{"formula": "MnNi2", "sg": "Cmmm", "xc": "r2SCAN", "self-consistent r2SCAN anisotropy field [T]": 0.4, "dimensionless magnetic hardness calculated self-consistently with r²SCAN": 0.33, "theoretical maximum BH product from self-consistent r2SCAN calculations [kJ/m³]": 365, "magnetisation μ_0M computed with the r²SCAN functional [T]": 1.65}
{"formula": "Rb2Ba(CO3)2", "sg": "R-3m", "xc": "r2SCAN", "heat of formation [eV atom⁻¹]": -2.1}
{"formula": "BaFe2H6", "sg": "P6/mmm, #191", "xc": "r2SCAN", "G-modulus [GPa]": 41, "E [GPa]": 101}
{"formula": "SrInAl", "sg": "C2/m", "xc": "r2SCAN", "heat of formation [eV atom⁻¹]": -0.4}
{"formula": "Al2VO5", "sg": "C2/c, #15", "xc": "r2SCAN+U", "magnetization M [μB/atom]": 0.0}
{"formula": "CaLaCr2O6", "sg": "Pmn21", "xc": "r2SCAN+rVV10", "max. atomic moment [μB]": 1.96, "magnetization [T]": 0.00, "ferromagnetic stabilization energy relative to the lowest competing magnetic order [meV per magnetic atom]": -38}
{"formula": "Zr4BN3", "sg": "Pm-3m, #221", "xc": "r2SCAN", "volume [Å^3/atom]": 13}
{"formula": "ilmenite-type ZnMnO3", "xc": "HSE06", "max. atomic moment [μB]": 2.62, "magnetization [T]": 0.72}